Computed values

WCr3O12 (Pm); rev-vdW-DF2; energy of formation: -1.79 eV per atom
Zn4GeSi3P8 (P-4); PBE; energy of formation: -0.31 eV per atom
SiGeO4 (P63mc); PBE (remark: doubtful: it includes the strain energy of another functional's geometry); energy of formation: -2.14 eV per atom
Sr4IBr7 (Cm); r2SCAN; energy of formation: -2.46 eV per atom
SrIn2Ag (P4/mmm); r²SCAN+D3(BJ) (remark: doubtful: it includes the strain energy of another functional's geometry); energy of formation: -0.30 eV per atom
GeSiC2 (R3m); PET-OMAD-S (machine-learned potential); energy of formation: 0.06 eV per atom
Ta2Cr2CN3 (C2/m); MACE-MPA-0 (machine-learned potential); energy of formation: -0.57 eV per atom
Zn7S4Se3 (R3m); PBEsol; energy of formation: -0.74 eV per atom
BaSrHf2O6 (P4/mmm); MACE-MPA-0 (machine-learned potential); energy of formation: -3.53 eV per atom
Ag3Bi2AsS6 (P-3m1); PBE; energy of formation: -0.15 eV per atom
InGaN2 (Cm); PBEsol (remark: doubtful: it includes the strain energy of another functional's geometry); energy of formation: -0.22 eV per atom
Ru4HfNbSi4 (P4/mmm); BLYP; energy of formation: -0.39 eV per atom
Zr2SiGeO8 (Imm2); LDA (remark: doubtful: it includes the strain energy of another functional's geometry); energy of formation: -3.07 eV per atom
Sr4RuMnO8 (Cmmm); PBE+U; energy of formation: -2.64 eV per atom
TiVO4 (Cmmm); optB88-vdW (remark: doubtful: it includes the strain energy of another functional's geometry); energy of formation: -3.02 eV per atom
NaCl-type HgSe; PET-OMAD-S (machine-learned potential); energy of formation: -0.11 eV per atom [measured: HgSe (F-43m): formation enthalpy -10.4 kcal/mol (298 K)]
GeTiO3 (P4mm); MACE-MPA-0 (machine-learned potential); energy of formation: -2.31 eV per atom
Na4FeNi2O6 (C2/m); PBE+U; energy of formation: -1.38 eV per atom
TaPtTe4 (P2/m); optB88-vdW (remark: doubtful: it includes the strain energy of another functional's geometry); energy of formation: -0.16 eV per atom
TaSiC2 (P3m1); r2SCAN (remark: doubtful: it includes the strain energy of another functional's geometry); energy of formation: -0.11 eV per atom
NbMoSSe3 (P3m1); LDA; energy of formation: -0.87 eV per atom
CaSrHf2O6 (P4/mmm); r2SCAN; energy of formation: -3.65 eV per atom
CdZnAsCl (R3m); PET-OMAD-S (machine-learned potential); energy of formation: -0.39 eV per atom
Ru2Co4InAl (R-3m); WC (remark: doubtful: it includes the strain energy of another functional's geometry); energy of formation: 0.08 eV per atom